crystal; symmetry; system; functional; remark; result
monoclinic zirconium oxide; -; Tiᵢ, at the energy minimum of the migration path; DFT (PBEsol); "a rival form or path lies close; not checked against measurements"; "relaxation volume in charge state +4 with the Fermi level at the valence band maximum 9.8 Å3; relaxation volume of the defect with charge +4, electron chemical potential at the CBM 13.6 Å3"
low quartz (silicon(IV) oxide); -; (F_O + F_O) complex, most stable geometry for each charge state; hybrid DFT (HSE06); "the pair may not be bound; energies and stresses disagree on it; not checked against measurements"; "relaxation volume in charge state -2 with the Fermi level at the valence band maximum -11.9 Å3; relaxation volume of the defect with charge -2, electron chemical potential at the CBM -45.5 Å3"
orthorhombic TiSi₂ (titanium disilicide); Fddd; Hf_Si, axes labelled so that c > b > a; DFT (r2SCAN); -; "Ω_rel (supercell size: 192 sites) 11.9 Å3; d_min(defect–Si) 2.67 angstrom; Q_Bader(Hf), defect atom 0.99 e"
ferroelectric orthorhombic hafnium dioxide; -; (Si_Hf + Vac_O) complex, most stable geometry for each charge state; DFT (r2SCAN); not checked against measurements; "relaxation volume in charge state +1 with the Fermi level at the valence band maximum -9.6 Å3; relaxation volume of the defect with charge +1, electron chemical potential at the CBM -7.8 Å3"
Al; Fm-3m; Cu on Al's site at the coherent twin boundary on (111); r2SCAN (VASP); -; relaxation volume far from the fault -5.0 Å3
monoclinic CuAl; C2/m; Cu_Al, Al sublattice 4i, first neighbor Cu, first-neighbor distance 2.50 Å, cell choice β = 125°; DFT (r2SCAN); -; "Ω_rel (supercell size: 240 sites) -2.5 Å3; d_min(defect–Cu) 2.51 angstrom; off-centre displacement of the Cu defect atom from its site 0.07 angstrom; Q_Bader(Cu), defect atom -0.10 e"
zinc-blende SiGe; F-43m; Bᵢ, ordered alloy, at the energy minimum of the migration path; DFT (r2SCAN); "a rival form or path lies close; not checked against measurements"; "relaxation volume in charge state +1 with the Fermi level at the valence band maximum 15.7 Å3; relaxation volume of the defect with charge +1, electron chemical potential at the CBM 12.9 Å3"
InGaZnO4; P2/m; Al on Zn's site next to interstitial F, with its cations ordered, in its lowest form at each charge; DFT (r2SCAN); not checked against measurements; "relaxation volume ΔV_rel of the 0 charge state 4.7 Å3; biaxial strain coefficient of the formation energy, (001) plane, tensile strain positive, charge state q = 0 -214 meV/%; dE_f/dε (uniaxial stress ∥ [100], tensile ε > 0, q = 0) -61 meV/%"
ZB indium monophosphide; -; As_In, most stable geometry for each charge state; hybrid DFT (HSE06); -; "relaxation volume in charge state +1 with the Fermi level at the valence band maximum -3.0 Å3; relaxation volume of the defect with charge +1, electron chemical potential at the CBM 11.2 Å3; dE_f/dε_∥ ((001) biaxial strain, tension positive, charge state +1, EF = E_VBM) 12 meV/%; strain sensitivity of the charged-state formation energy at the VBM, q = +1, uniaxial tensile stress along [110], signed per unit tensile strain 6 meV/%"
theta-Al2O3; C2/m; vacancy of Al next to interstitial H, in its lowest form at each charge; hybrid DFT (HSE06); not checked against measurements; "relaxation volume in charge state -1 with the Fermi level at the valence band maximum -2.6 Å3; relaxation volume of the defect with charge -1, electron chemical potential at the CBM -9.9 Å3"
cubic Mo₃Al; Pm-3n; Fᵢ, lowest-energy site, F coordinated by 1 Al and 3 Mo; DFT (r2SCAN); rough, from a coarse k-mesh; V_rel 11.7 Å3
wurtzite GaN; P63mc; P on N's site next to a vacancy of N, in its lowest form at each charge; DD-r2SCAN; not checked against measurements; "relaxation volume in charge state +1 with the Fermi level at the valence band maximum 13.1 Å3; relaxation volume of the defect with charge +1, electron chemical potential at the CBM 19.1 Å3; dE_f/dε_∥ ((001) biaxial strain, tension positive, charge state +1, EF = E_VBM) -236 meV/%; strain derivative of the defect formation energy for uniaxial stress along [100] (tensile strain positive), charge state +1, EF at the VBM, minimum over defect orientations -110 meV/%; strain coefficient of the formation energy (tension positive) for uniaxial loading along [100] with free lateral relaxation, most positive over orientations, charge +1, Fermi level at EV -44 meV/%"